{"formula": "Ga5AlN2Sb4", "sg": "C2", "xc": "PET-MAD-S 1.6 (machine-learned potential)", "remark": "without LO-TO splitting", "highest Γ-point phonon frequency [cm-1]": 562}